Calculated properties

- Ca4Au5In (P4/mmm): HSE06 near-Fermi-level density of states (DOS, window half-width ≈ 0.4 eV) 0.470 states/eV per atom